With r²SCAN, we obtain for a pair made of substitutional titanium on the aluminum site and a hydrogen interstitial in wurtzite AlN (charge -1, Cs symmetry, atom: the defect's H, with 1 Ti and 2 Al as neighbours) a single-atom (Einstein) wavenumber (stiffest axis, with all other atoms held) of 1841 cm-1, a single-atom (Einstein) wavenumber (middle axis, with all other atoms held) of 1537 cm-1 and a single-atom (Einstein) wavenumber (softest axis, with all other atoms held) of 1211 cm-1.
Calculations on a pair made of substitutional magnesium on the hafnium site and substitutional tantalum on the hafnium site in polar orthorhombic HfO2 (Pca21) (charge 0, spin 1/2, about C1 symmetry, nucleus: Mg with 7 O at 2.10 to 2.44 Å, part of the defect, 2.1 Å from the atom with the most spin) with r²SCAN on HSE06 geometries (remark: this charge is never the stable one; the electron may be partly the host's own; the isotropic part lacks core polarization) yield an isotropic ²⁵Mg hyperfine coupling a of 2.72 MHz and an axial ²⁵Mg hyperfine coupling b (A∥ = a + 2b) of -0.18 MHz.